Computed values

LAK run on CsRb3Te4 [Pm] (remark: doubtful: it includes the strain energy of another functional's geometry) finished: alloy formation enthalpy from the Pbam parent compounds CsTe and RbTe = 5.808 meV/atom